At the r2SCAN+rVV10 level, CaRb<sub>2</sub>Te<sub>4</sub>Th in P2/m, monoclinic shows a ΔE<sub>f</sub> of -1.58 eV per atom. At the r2SCAN+U level, F<sub>9</sub>Na<sub>2</sub>NpRb<sub>3</sub> in P-3m1, trigonal shows a ΔE<sub>f</sub> of -3.29 eV per atom. According to r²SCAN, Y2Pt3Si2 in Pbam has a ΔE<sub>f</sub> of -1.30 eV per atom. According to r²SCAN, ordered Hf<sub>2</sub>BiSb<sub>0.5</sub>As<sub>0.5</sub> in P-3m1, trigonal has a ΔE<sub>f</sub> of -0.53 eV per atom. According to r²SCAN, ZrTa2Pd9 in I4/mmm has a ΔE<sub>f</sub> of -0.59 eV per atom. At the r²SCAN level, Ca3Au2Zn9 in Immm shows a ΔE<sub>f</sub> of -0.37 eV per atom. At the r²SCAN level, Sr2RhPdH6 in I4/mmm shows a ΔE<sub>f</sub> of -0.63 eV per atom. At the r²SCAN level, AcUPO2 in Cmcm shows a ΔE<sub>f</sub> of -2.95 eV per atom. According to r²SCAN, MgPd7Sb2 in I4/mmm has a ΔE<sub>f</sub> of -0.46 eV per atom. According to r2SCAN+rVV10, CeRbSeTe in R3m, rhombohedral has a ΔE<sub>f</sub> of -1.83 eV per atom. According to r²SCAN, Ta4Nb3Pd in P4/mmm has a ΔE<sub>f</sub> of -0.07 eV per atom. At the r²SCAN level, K<sub>2</sub>N<sub>4</sub>PuU in P2/m, monoclinic shows a ΔE<sub>f</sub> of -1.13 eV per atom.